Computed values

An O atom (bonded to 3 Si at 1.75 to 1.76 Å; 4.2 Å from the defect's centre; 3.1 Å into the amorphous SiO2 from the interface at the Si face (0001) of 4H-SiC) at an O vacancy (charge +1; spin moment 1 μB; 5.4 Å into the amorphous SiO2 from the interface at the C face (000-1) of 4H-SiC) in a stack of N-incorporated SiO₂ on the polar surfaces of 4H-SiC was studied in HSE06 ΔSCF (remark: atoms' shifts narrowly missed their lab check; one small model of the interface; the mean of any spin-split line; the carrier is trapped on other atoms nearby; not converged with the cell's size), where its core-level O 1s binding-energy shift (relative to the mean line inside the amorphous SiO2 without the defect) equals 1.90 eV. Within r²SCAN ΔSCF, an O atom (neighbours Zn at 2.02 Å (which has 4 O), In at 2.14 Å (6 O), In at 2.18 Å (6 O)) in amorphous In-Zn mixed oxide with a molar In-to-Zn ratio of 1:2 (pristine structure from quench run 5) (remark: not checked against measurements; a learned potential made the glass) is found to have a core-level O 1s binding-energy shift (relative to its element's mean in the defect-free film) of -0.01 eV. Within LAK ΔSCF on r²SCAN geometries, an O atom (neighbours Ga at 2.04 Å (which has 5 O), In at 2.14 Å (5 O), Zn at 2.18 Å (4 O), In at 2.29 Å (6 O); 2.96 Å from the defect) at an O vacancy (charge +2; the missing O was bonded to 4 In; nearest metals In at 2.2 Å, In at 2.6 Å, In at 2.7 Å, In at 3.1 Å and In at 3.6 Å) in a-InGaZnO (In:Ga:Zn = 3:1:1) (remark: not checked against measurements; a learned potential made the glass; without the cell's charged background, about 0.2 eV higher per unit of positive charge) is found to have a core-level O 1s binding-energy shift (relative to its element's mean in the defect-free film) of 0.47 eV. An O atom (neighbours Ga at 1.83 Å (which has 3 O), In at 2.06 Å (6 O), In at 2.10 Å (5 O); 2.4 Å from the defect) at an O vacancy holding one H (charge -1; as H on metal; the missing O was bonded to 1 In and 3 Ga; nearest metals In at 1.5 Å, Ga at 1.7 Å, Ga at 2.1 Å, Ga at 2.7 Å and Ga at 3.0 Å) in amorphous In-Ga mixed oxide with a molar In-to-Ga ratio of 1:1 was studied in HSE06 ΔSCF on r²SCAN geometries (remark: not checked against measurements; a learned potential made the glass; metals trap two of the electrons, and in HSE06 such forms are almost never as stable as charge +1; includes a lasting rearrangement of the glass; without the cell's charged background, about 0.2 eV higher per unit of positive charge), where its core-level O 1s binding-energy shift (relative to its element's mean in the defect-free film) equals -0.20 eV. Within HSE06 ΔSCF on r²SCAN geometries, the complex formed by P replacing Si and a Zr vacancy defect in zircon (ZrSiO₄) (charge -1, atom: O with 1 O at 1.49 Å and 1 Si at 1.70 Å, 1.9 Å from the defect) (remark: such values missed their lab check) is found to have a core-level O 1s binding-energy shift (relative to the perfect crystal) of 1.98 eV. An O atom (bonded to 1 H at 0.99 Å, 1 Al at 1.99 Å, 1 Zn at 2.07 Å and 1 In at 2.39 Å; bonded to the added H; 0.7 Å into the amorphous In3GaZn2O8 from the interface) at an In vacancy with added 2 H (charge +1; 1.5 Å into the amorphous In3GaZn2O8 from the interface) in a stack of amorphous Al2O3 on amorphous In3GaZn2O8 was studied in PBEsol ΔSCF on HSE06 geometries (remark: atoms' shifts narrowly missed their lab check; one small model of the interface; includes a wider rearrangement of the stack), where its core-level O 1s binding-energy shift (relative to the same atom without the defect) equals 1.67 eV, its initial-state part of the O 1s shift (relative to the same atom without the defect) equals 1.08 eV and its final-state (screening) part of the O 1s shift (relative to the same atom without the defect) equals 0.59 eV. Within PBEsol ΔSCF on r²SCAN geometries, Nb on Zr's site next to a vacancy of Zr in monoclinic ZrO2 [P21/c] (charge -3, atom: O with 2 Zr at 1.93 to 2.02 Å, 2.1 Å from the defect) (remark: such values missed their lab check) is found to have a core-level O 1s binding-energy shift (relative to the same site in the perfect crystal) of -1.30 eV and a core-level O 1s binding-energy shift (relative to the mean over O's sites in the perfect crystal) of -1.53 eV. Within LAK ΔSCF on r²SCAN geometries, an O atom (neighbours In at 2.04 Å (which has 5 O), In at 2.12 Å (5 O), In at 2.27 Å (6 O), Zn at 2.35 Å (5 O); 2.58 Å from the defect) at an O vacancy (charge +2; the missing O was bonded to 3 In and 1 Zn; nearest metals Zn at 2.1 Å, In at 2.4 Å, In at 2.5 Å, In at 2.6 Å and In at 3.1 Å) in amorphous In-Zn mixed oxide with a molar In-to-Zn ratio of 5:1 (remark: not checked against measurements; a learned potential made the glass; without the cell's charged background, about 0.2 eV higher per unit of positive charge) is found to have a core-level O 1s binding-energy shift (relative to its element's mean in the defect-free film) of 0.07 eV. Within r²SCAN ΔSCF on HSE06 geometries, an O atom (bonded to 2 Ge at 1.73 to 1.88 Å with an angle of 138°; 0.0 Å from the defect's centre; 4.4 Å into the amorphous GeO2 from the interface) at an O dangling bond (backed by one Ge) (charge -1; 4.4 Å into the amorphous GeO2 from the interface) in a stack of GeO₂/Ge(001) stack (structure 2) (remark: atoms' shifts narrowly missed their lab check; one small model of the interface) is found to have a core-level O 1s binding-energy shift (relative to the mean line inside the amorphous GeO2 without the defect) of -1.48 eV. Within LAK ΔSCF on r²SCAN geometries, an O atom (neighbours Ga at 1.84 Å (which has 4 O), Zn at 1.92 Å (3 O), Zn at 1.93 Å (4 O); 2.82 Å from the defect) at an O vacancy holding one H (charge -1; as H on metal; the missing O was bonded to 1 Ga and 3 Zn; nearest metals Zn at 1.7 Å, Zn at 1.9 Å, Ga at 2.2 Å, Zn at 2.6 Å and Ga at 3.2 Å) in amorphous Ga-Zn oxide (Ga:Zn = 1:1) (remark: not checked against measurements; a learned potential made the glass; metals trap two of the electrons; without the cell's charged background, about 0.2 eV higher per unit of positive charge) is found to have a core-level O 1s binding-energy shift (relative to its element's mean in the defect-free film) of -0.47 eV. An O atom (neighbours Ga at 1.85 Å (which has 4 O), Ga at 1.94 Å (5 O), In at 2.09 Å (5 O); 2.83 Å from the defect) at an O vacancy holding one H (charge +1; as H on metal; the missing O was bonded to 3 In; nearest metals In at 2.2 Å, In at 2.5 Å, In at 2.6 Å, In at 2.8 Å and Ga at 3.0 Å) in amorphous In-Ga mixed oxide with a molar In-to-Ga ratio of 3:1 was studied in r²SCAN ΔSCF (remark: not checked against measurements; a learned potential made the glass; without the cell's charged background, about 0.2 eV higher per unit of positive charge), where its core-level O 1s binding-energy shift (relative to its element's mean in the defect-free film) equals 0.55 eV. Within PBEsol ΔSCF on HSE06 geometries, an O atom (bonded to 2 Si at 1.61 to 1.63 Å with an angle of 151°; 3.6 Å from the defect's centre; 5.4 Å into the amorphous SiO2 from the interface) at interstitial H (charge +1; 3.3 Å into the amorphous SiO2 from the interface) in a stack of amorphous Al₂O₃/amorphous SiO₂ heterostructure (remark: atoms' shifts narrowly missed their lab check; one small model of the interface) is found to have a core-level O 1s binding-energy shift (relative to the same atom without the defect) of 0.75 eV, an initial-state part of the O 1s shift (relative to the same atom without the defect) of 0.75 eV and a final-state (screening) part of the O 1s shift (relative to the same atom without the defect) of 0.00 eV. An O atom (bonded to 3 Zr at 1.99 to 2.64 Å; 1.6 Å from the defect's centre; 3.4 Å into the amorphous ZrO2 from the interface) at an O vacancy (charge +2; 4.2 Å into the amorphous ZrO2 from the interface) in a stack of amorphous ZrO2 on amorphous Al2O3 was studied in PBEsol ΔSCF on HSE06 geometries (remark: atoms' shifts narrowly missed their lab check; one small model of the interface; includes a wider rearrangement of the stack; atoms move off their sites), where its core-level O 1s binding-energy shift (relative to the mean line inside the amorphous ZrO2 without the defect) equals -0.09 eV, its initial-state part of the O 1s shift (relative to the mean line inside the amorphous ZrO2 without the defect) equals 0.04 eV and its final-state (screening) part of the O 1s shift (relative to the mean line inside the amorphous ZrO2 without the defect) equals -0.13 eV. An O atom (neighbours Zn at 1.94 Å (which has 4 O), Ga at 1.98 Å (5 O), Zn at 2.08 Å (4 O), Ga at 2.15 Å (5 O); 2.52 Å from the defect) at an O vacancy (charge +2; the missing O was bonded to 1 In and 2 Zn; nearest metals Zn at 2.0 Å, In at 2.0 Å, Zn at 2.1 Å, Ga at 3.5 Å and In at 3.7 Å) in amorphous In-Ga-Zn oxide (In:Ga:Zn = 1:2:1) was studied in HSE06 ΔSCF on r²SCAN geometries (remark: not checked against measurements; a learned potential made the glass; includes a lasting rearrangement of the glass; without the cell's charged background, about 0.2 eV higher per unit of positive charge), where its core-level O 1s binding-energy shift (relative to its element's mean in the defect-free film) equals 0.38 eV. The complex formed by Ag replacing Zn and Al replacing Zn in ZnO (charge 0, atom: O with 1 Al at 1.74 Å, 2 Zn at 1.97 to 1.98 Å and 1 Ag at 2.37 Å, 1.7 Å from the defect) was studied in r²SCAN ΔSCF (remark: such values missed their lab check), where its core-level O 1s binding-energy shift (relative to the perfect crystal) equals 0.03 eV, its initial-state part of the O 1s shift (relative to the perfect crystal) equals -0.20 eV and its final-state (screening) part of the O 1s shift (relative to the perfect crystal) equals 0.23 eV. An O atom (in C3H6O; bonded to C, and to Ti of the surface; accepting an H bond from O) of reacted acetone (turned into C3H7O2 (with OH from the slab, on Ti)) on hydroxylated anatase TiO2(001), with 4.7 terminal OH per nm² (coverage 0.78 per nm²) was studied in HSE06 ΔSCF on r²SCAN+rVV10 geometries (remark: not checked against measurements; the real surface's full reconstruction is left out; other products may be lower), where its core-level O 1s binding-energy shift (relative to O bonded to C in gaseous acetone) equals -1.00 eV.